We ran GGA-PBEsol on AlBi2O6Sc (space group P-6m2, #187) and found that its elastic Debye temperature is 366.9 K.
When CrO3Y (space group R-3c, #167) (-0.5% equibiaxial strain in (0001)) is calculated with r²SCAN, the magnetic moment is 0.00 μB/atom.
When Fe3Co2Ni7 (space group Pmmm) (-3% biaxial strain in the (001) plane) is calculated with MACE-MPA-0 (machine-learned potential), the volume is 10.9 Å³/atom.
We ran Stillinger-Weber (force field) on HgS2Te2Zn3 (space group P3m1, #156) (-1% equibiaxial strain in (0001)) and found that its volume is 24.9 Å³/atom.
We ran GGA-PBEsol on ordered Ga0.75Al0.25N (space group Cm, #8) and found that its volume is 11.2 Å³/atom.
We ran GGA-PBE on Ba2TiSnO6 (space group Fm-3m) and found that its density is 6.478 g/cm³, its mean distance to the nearest neighbour is 2.187 Å, its lattice constant a is 8.198 Å and its mean distance from the Sn site to its 6 nearest neighbours is 2.103 Å.
When GeSi3O8 (space group P3) (-1.5% biaxial strain in the (0001) plane, other dimensions held) is calculated with r²SCAN, the electron effective mass is 0.60 m_e.
We ran GGA-PBEsol on Se2Si (space group C2, #5) (under biaxial strain of +2% in the (001) plane, other dimensions fixed) and found that its hole mass (harmonic mean over directions) is 1.162 m_e, its energy relative to the unstrained cell is 4.565 meV/atom and its mean in-plane stress, positive in tension is 1.229 GPa.